TaAu [Pmma]; r2SCAN+SOC; near-Fermi-level density of states (DOS, window half-width ≈ 0.2 eV) 0.706 states/eV per atom; Fermi velocity averaged over the Fermi surface 4.731 10⁵ m/s
GeSi$_6$C [R3m], pressurized to 5 GPa; SCAN; near-Fermi-level density of states (DOS, window half-width ≈ 0.2 eV) 0.036 states/eV per atom
Nb2PdC [R-3m]; GGA-PBEsol; near-Fermi-level density of states (DOS, window half-width ≈ 0.2 eV) 0.662 states/eV per atom; Fermi velocity averaged over the Fermi surface 4.224 10⁵ m/s; Voigt–Reuss–Hill shear modulus 78.81 GPa; Young's modulus E in the Hill approximation 211.0 GPa; C11 355.8 GPa; C12 154.5 GPa
BaMgPt$_2$In [I-4m2]; r²SCAN; near-Fermi-level density of states (DOS, window half-width ≈ 0.2 eV) 0.462 states/eV per atom; Drude plasma energy ħω_p averaged over directions 4.697 eV; bare in-plane plasma frequency ω$_p$,ab 4.738 eV; free-carrier plasma energy in the c direction 4.612 eV; mean ρ$_0$ × λ over crystal directions 15.33 10⁻¹⁶ Ω m²; product of resistivity and electron mean free path in the ab plane 14.40 10⁻¹⁶ Ω m²
LaYGaZn [F-43m]; HSE; near-Fermi-level density of states (DOS, window half-width ≈ 0.2 eV) 0.535 states/eV per atom; Fermi velocity averaged over the Fermi surface 4.285 10⁵ m/s; Voigt–Reuss–Hill shear modulus 38.24 GPa; Young's modulus E in the Hill approximation 94.19 GPa; C11 91.85 GPa; C12 41.82 GPa
Zn2Pt5Cu [I4/mmm]; r2SCAN+SOC (remark: doubtful); near-Fermi-level density of states (DOS, window half-width ≈ 0.2 eV) 0.535 states/eV per atom
CuAuSn [I4/mmm], (001)-plane biaxial strain: +1.5%; MS-PBEl; near-Fermi-level density of states (DOS, window half-width ≈ 0.2 eV) 0.290 states/eV per atom; average in-plane stress (σ$_{xx}$ + σ$_{yy}$)/2 (tensile > 0) 1.500 GPa
MoPd4 [R-3m], +1.5% biaxial strain in the (0001) plane, other dimensions held; r²SCAN; near-Fermi-level density of states (DOS, window half-width ≈ 0.2 eV) 1.271 states/eV per atom; energy difference ΔE with respect to the unstrained lattice 9.949 meV per atom; average in-plane stress (σ$_{xx}$ + σ$_{yy}$)/2 (tensile > 0) 6.664 GPa
L21 HfCo$_2$Ga, under uniaxial strain of -1% in the [111] direction; LDA (VWN); near-Fermi-level density of states (DOS, window half-width ≈ 0.2 eV) 0.643 states/eV per atom; Fermi velocity averaged over the Fermi surface 2.926 10⁵ m/s; spin polarization near the Fermi level 25.08 %; largest local spin magnetic moment μ$_{spin}$ 0.448 μB
MgLaCo$_2$P$_2$ [P-3m1]; BEEF-vdW; near-Fermi-level density of states (DOS, window half-width ≈ 0.2 eV) 0.681 states/eV per atom
TaAgAl [P4/nmm]; GGA-PBEsol; near-Fermi-level density of states (DOS, window half-width ≈ 0.2 eV) 0.477 states/eV per atom; Voigt–Reuss–Hill shear modulus 51.35 GPa; Young's modulus E in the Hill approximation 136.7 GPa; C11 176.9 GPa; C12 130.1 GPa; C13 101.7 GPa
PtGe2 [Pnnm]; r²SCAN; near-Fermi-level density of states (DOS, window half-width ≈ 0.2 eV) 0.361 states/eV per atom
Pd$_5$Sn [C2/m], ε$_{biax}$ = +3% in the (010) plane, all other strains zero; r2SCAN+SOC; near-Fermi-level density of states (DOS, window half-width ≈ 0.2 eV) 0.670 states/eV per atom
Ti$_2$CuAl$_3$ [R-3m]; GGA-PBEsol; near-Fermi-level density of states (DOS, window half-width ≈ 0.2 eV) 0.951 states/eV per atom; spin polarization near the Fermi level -4.78 %; Voigt–Reuss–Hill shear modulus 97.37 GPa; Young's modulus E in the Hill approximation 233.1 GPa; C11 256.2 GPa; C12 53.05 GPa
Sn$_4$PbGeSi$_2$ [Cm], (001)-plane biaxial strain: +3%; r2SCAN+SOC; near-Fermi-level density of states (DOS, window half-width ≈ 0.2 eV) 0.103 states/eV per atom; energy difference ΔE with respect to the unstrained lattice 14.61 meV per atom; average in-plane stress (σ$_{xx}$ + σ$_{yy}$)/2 (tensile > 0) 2.492 GPa
ZrTe [P-6m2]; rev-vdW-DF2; near-Fermi-level density of states (DOS, window half-width ≈ 0.2 eV) 0.154 states/eV per atom; Fermi velocity averaged over the Fermi surface 2.668 10⁵ m/s